Calculated properties

1. Mo3Cr (Fm-3m): r²SCAN root-mean-square Fermi velocity 5.87 10⁵ m/s, plasma frequency along a 5.43 eV, plasma frequency along b 5.43 eV, plasma frequency along c 5.43 eV
2. Sr3Ir (Cmcm): r²SCAN root-mean-square Fermi velocity 3.89 10⁵ m/s, plasma frequency along a 2.92 eV, plasma frequency along b 2.62 eV, plasma frequency along c 2.11 eV
3. Ti5CuSb3 (P63/mcm): r²SCAN root-mean-square Fermi velocity 2.92 10⁵ m/s, plasma frequency along a 2.14 eV, plasma frequency along b 2.14 eV, plasma frequency along c 3.19 eV
4. Ti2GaC MAX phase: r²SCAN root-mean-square Fermi velocity 4.97 10⁵ m/s, plasma frequency along a 4.54 eV, plasma frequency along b 4.54 eV, plasma frequency along c 1.96 eV